DFT results

- AgAl3 (space group C2/m): DFT (PBE) cell volume per atom 16.8 Å^3/atom
- monoclinic WSeTe (space group Cm), Cu_i[0], 24-atom simulation cell, with respect to the elemental phases: rev-vdW-DF2 (remark: doubtful: it includes the strain energy of another functional's geometry) formation energy E_f 1.78 eV
- hcp nickel, (10-10)-oriented surface, t_film = 10.6 Å: DFT (PBEsol) work function φ 5.08 eV [measured: Ni (Fm-3m): work function = 5 eV (approximate, surface before oxidation)]
- orthorhombic CoNi3Si8 (space group Cmmm): DFT (r2SCAN) average DOS within approximately ±0.4 eV of the Fermi level 0.171 states/eV per atom
- trigonal ordered W0.5Mo0.5N (space group P3m1), Nb_W (site 2 of 2), 1 out of 8: DFT (PBEsol) average DOS within approximately ±0.4 eV of the Fermi level 0.408 states/eV per atom
- cubic ZrHO (space group F-43m): DFT (PBE) (remark: doubtful) average DOS within approximately ±0.4 eV of the Fermi level 0.699 states/eV per atom
- Mo2SSe3 (space group P3m1), neutral Mo interstitial, 24-atom cell: PBE+D3(BJ) maximum host-atom displacement 1.027 Å
- beta-silicon nitride (space group P6_3/m), (0001)-oriented surface, t_film = 7.3 Å: HSEsol valence band maximum below the vacuum level 6.66 eV